Task: estimate the DFT-r2SCAN result for Ba₇ScB₆O₁₈ (No. 148).
Answer: partial DOS of Ba 5d states at EF per eV and Ba atom 0.050, partial DOS of Sc 3d states at EF per eV and Sc atom 0.033, partial DOS of B 2p states at EF per eV and B atom 0.003 and partial DOS of O 2p states at EF per eV and O atom 0.63